Calculated properties

Calculations on CrAu4Zn3 [R-3m] with r2SCAN yield a magnetic moment per atom of 0.00 μ_B/atom. With r2SCAN, we obtain for Sc4InC2Bi [P-6m2] a formation enthalpy of -0.73 eV per atom.